Calculated properties

Crystal; Space group; Case; Functional; Remark; Ideal tensile strength (first maximum of the true stress) [GPa]; ε_eng at peak tensile stress [%]
Cu; Fm-3m; under a constant hydrostatic pressure of 8 GPa, in tension along [100], other stresses relaxed, stress and strain counted from the hydrostatic state; RPBE; "not checked against measurements; in r2SCAN an instability sets in before the peak"; 29.8; 40